compound & symmetry & case & theory & remark & result \\
\hline
4H-silicon carbide & P6$_{3}$mc & complex of Mg incorporated on the Si sublattice and a native C interstitial (Mg$_{\mathrm{Si}}$–C$_{\mathrm{i}}$), quasi-cubic (k) Si site, total magnetic moment 0 μB for q = +2 and 1 μB for q = +1, metastable configuration for q = +2 & HISS + one-dimensional multiphonon theory with HSE06 coupling & it has rearranged away from the named sites; the same atoms are lower as another defect; such values missed their lab check badly, and real capture can be far faster & direct multiphonon hole capture cross-section at 300 K, charge state +1 2.7e-17 cm² \\
amorphous GaZnO_x (Ga/Zn = 1/2) & - & Zn atom (with a share of the trapped electrons; neighbours O at 2.03, 2.16 and 2.42 Å; nearest metal Zn at 2.44 Å; 2.08 Å from the defect) at an O vacancy holding one H (charge -1; as H on metal; the missing O was bonded to 1 Ga and 3 Zn; nearest metals Ga at 1.8 Å, Zn at 2.1 Å, Zn at 2.2 Å, Zn at 2.8 Å and Zn at 3.2 Å) & HSE06 on r²SCAN geometries & such values missed their lab check; a learned potential made the glass; metals trap two of the electrons, and in HSE06 such forms are almost never as stable as charge +1; the sign means little, as η is near 1 & ⁶⁷Zn quadrupole coupling constant (C_Q) -34.9 MHz; asymmetry parameter η of the electric field gradient tensor 0.98 \\
(10$\bar{1}$0) surface of β-Si$_{3}$N$_{4}$ bearing 4.5 NH$_{2}$ and 4.5 NH per square nanometer & - & band of the wag of NH2 bonded to Si (the higher in wavenumber of 2 such; one mode per cell) at the reacting site after the step N-H* + HfCl4 → N-HfCl3* + HCl, 1.3 nm² per periodic cell & r²SCAN+rVV10 & the product may have lower forms & contrib. of named motion to band 64 % \\
wurtzite aluminum nitride & - & K incorporated on the Al sublattice (K$_{\mathrm{Al}}$), charge +1, spin 3/2, about C3v symmetry, nucleus: Al with 4 N at 1.86 to 1.89 Å, 1.89 Å from the atom with the most spin, mean of 6 alike & HSE06 & a state with opposed spins is lower; the ground state is unsure & atomic spin population (Voronoi partitioning) -0.003 electrons; atomic s spin population ρ$_{s}$ (PAW sphere) -0.003 electrons; integrated p spin density inside the atomic PAW sphere -0.006 electrons; d-projected spin magnetization within the atom's PAW sphere 0.004 electrons \\
amorphous In-Ga-Zn oxide (In:Ga:Zn = 3:1:1) & - & O atom (neighbours Ga at 1.90 Å (which has 5 O), In at 2.01 Å (4 O), In at 2.03 Å (5 O); 2.67 Å from the defect) at an O vacancy (charge 0; the missing O was bonded to 4 In; nearest metals In at 1.9 Å, In at 2.3 Å, In at 2.6 Å, In at 2.6 Å and In at 2.8 Å), 1 eV broadening, energy scale calibrated to ZnO's measured peak & LAK with a full core hole on r²SCAN geometries & not checked against measurements; a learned potential made the glass; it may ionize in a larger cell & X-ray absorption cross-section σ at O K-edge peak 1 of 5 0.57 Mb; O K-edge absorption cross section at the 2nd of 5 peaks 0.60 Mb; O K-edge NEXAFS cross section at the 3rd of 5 maxima 0.68 Mb; σ$_{abs}$ at the 4th of 5 O K-edge maxima 0.84 Mb; σ$_{abs}$ at the 5th of 5 O K-edge maxima 0.38 Mb \\
amorphous InGaO_x (In/Ga = 1/5) & - & O atom (neighbours Ga at 1.78 Å (which has 4 O), Ga at 1.86 Å (5 O); 2.41 Å from the defect) at an O vacancy (charge +2; the missing O was bonded to 3 Ga; nearest metals Ga at 1.9 Å, Ga at 2.2 Å, Ga at 2.8 Å, Ga at 3.0 Å and Ga at 3.3 Å) & r²SCAN with a full core hole & such values missed their lab check; a learned potential made the glass; includes a lasting rearrangement of the glass & O K-edge XANES onset shift (same atom, with defect minus without) -1.18 eV; centre-of-gravity shift of the O K-edge absorption spectrum with respect to the same atom in the defect-free cell -0.43 eV \\
H-covered Si(001)-2×1 & - & reaction CH3(g) + H* → CH4(g) (abstraction by a radical) at a surface Ge atom next to Si, 2.36 nm² cell & HSE06-D3(BJ)//r²SCAN+rVV10 & its k-points omit Γ, so the gap may be too wide & E$_{LUMO}$ of the reacted slab vs. vacuum (any gas-phase product removed) -3.88 eV \\
anatase (titanium dioxide) & - & Cu incorporated on the Ti sublattice (Cu$_{\mathrm{Ti}}$), N↑ − N↓ equivalent to 2 μB at q = -1 and 1 μB at q = -2 & HISS & a lower electronic state was found; such values missed their lab check & ΔE$_{rel}$ at q = -1, initial geometry q = -2 1.21 eV; Huang–Rhys factor on the q = -1 potential energy surface, starting from the q = -2 structure 24; ħω_eff, charge state q = -1, along the -1/-2 configuration coordinate 45 meV; ΔE$_{rel}$ at q = -2, initial geometry q = -1 1.26 eV; Huang–Rhys factor on the q = -2 potential energy surface, starting from the q = -1 structure 30; ħω_eff, charge state q = -2, along the -1/-2 configuration coordinate 36 meV \\